Computed values

O8 Sr6 Zr1 (space group Fm3̄m), at 6 GPa; SCAN+rVV10; cell volume per atom: 16.4 Å³/atom
C2 N2 Ta1 Zr3 (space group R3̄m), +1.5% biaxial strain in the (0001) plane; HSE06; cell volume per atom: 12.1 Å³/atom